Q: What does r2SCAN+rVV10 give for the band of the skeletal bend at CH bonded to two C and Ru (mixed with the antisymmetric Ru-C stretch of CH bonded to two C and Ru; 2 modes per cell) at the reacting site after the step O-H* + RuCp2 → O-Ru(C5H5)* + CpH on hydroxylated alpha-Al2O3 (0001) carrying 15.3 × 10¹⁴ bridging OH/cm² (1.4 nm² cell) (remark: such values missed their lab check in r2SCAN+rVV10; the product may have lower forms)?
A: The harmonic wavenumber (intensity-weighted mean) is 579 cm-1 and the harmonic wavenumber with D in place of H is 512 cm-1.